According to PET-OMat-S (machine-learned potential), LiSbSe<sub>2</sub> (space group Pmmm) has a relative energy E<sub>rel</sub> (reference: I41/amd ordering) of 34.85 meV atom⁻¹.